DFT results

When CsZr2Sb3O12 (space group R-3c) is calculated with r²SCAN, the volume is 18.4 A^3/atom.

We ran r²SCAN+rVV10 on the (10-17) surface of La2GeS (space group R-3m) and found that its E_vac − E_F is 3.46 eV.

When Hg(C5H3N6)2·2H2O (space group P21/c) is calculated with evGW0, the computed bandgap is 5.88 eV.

When an In substitutional on Zn in ordered ZnTe0.8Se0.2 (space group #156) is calculated with the study of a defect (r²SCAN+rVV10, against HSE06's band edges), the E_form (mid-gap Fermi level, growth conditions favoring the defect) is 0.29 eV.